Simulation summary

According to r²SCAN, an In atom (with a share of the trapped electrons; neighbours O at 2.10, 2.18, 2.34 and 2.35 Å; nearest metal In at 3.03 Å; 3.65 Å from the defect) at interstitial H (charge -1; as a hydroxyl; nearest metals Ga at 2.4 Å, In at 2.8 Å, In at 2.8 Å, Ga at 2.9 Å and Zn at 2.9 Å) in low-density a-InGaZnO<sub>4</sub> model with ρ = 5.53 g·cm⁻³ (remark: such values missed their lab check, which had only other elements; a learned potential made the glass; it may ionize in a larger cell; metals trap two of the electrons, and in HSE06 such forms are almost never as stable as charge +1; includes a lasting rearrangement of the glass) has a quadrupole coupling C_Q of ¹¹⁵In of -354 MHz and a field-gradient asymmetry η of 0.12.